rhombohedral B2NP [R3m] / MS2 (remark: doubtful: it includes the strain energy of another functional's geometry) / ΔEf: -0.32 eV atom⁻¹
orthorhombic ZrTa2Si6 [C222] / DFT-PBE / density of electronic states g(E) within roughly 0.2 eV on either side of the Fermi level: 0.228 states/eV per atom
CuScSbCl [R3m] / DFT (LDA) (remark: doubtful: it includes the strain energy of another functional's geometry) / ΔEf: -0.74 eV atom⁻¹
rhombohedral ZrNiSi4 [R-3m] / WC / density of electronic states g(E) within roughly 0.2 eV on either side of the Fermi level: 0.283 states/eV per atom